Computed values

Within r2SCAN+SOC, the SrLaPt2As2(11-20) surface (space group #164) (4.3 Å thick film) (remark: doubtful: it includes the strain energy of another functional's geometry) is found to have an E_surf of 0.99 J m⁻².